Simulation summary

- the gas-phase reaction BCl2(Me-amd) → BCl(Me-amd) + Cl, Me-amd: N,N'-dimethylacetamidinato: PBE0-D3(BJ) B-Cl distance to the leaving ligand in the reactant 1.819 Å, total Wiberg-Mayer bond order to the leaving ligand 1.00, relaxed force constant of the bond that breaks 251 N/m, Bader charge on the leaving ligand in the reactant -0.73 e, electronic dissociation energy to unrelaxed fragments 493 kJ/mol
- gas-phase reaction BCpCl2 → BCpCl + Cl: PBE0-D3(BJ) B-Cl distance to the leaving ligand in the reactant 1.754 Å, total Wiberg-Mayer bond order to the leaving ligand 1.19, relaxed force constant of the bond that breaks 331 N/m, Bader charge on the leaving ligand in the reactant -0.71 e, electronic dissociation energy to unrelaxed fragments 510 kJ/mol